DFT results

Q: What does PBEsol give for SnGe3Si6 (space group #119) (remark: doubtful: the gap is so narrow that the bands may be inverted)?
A: The hole mass (harmonic mean over directions) is 0.146 m_e.

Task: estimate the PBEsol result for RbNbP2O8 (space group C2/m) (remark: doubtful).
Answer: hole mass (harmonic mean over directions) 3.231 m_e

Q: What does r2SCAN give for Ag2HfTeO6 (space group #146)?
A: The median energy of the optical transitions is 8.321 eV.

Q: What does PBEsol give for Na3TaF8 (space group #15) (+1% biaxial strain in the (100) plane) (remark: doubtful)?
A: The mean electron mass is 6.69 electron masses.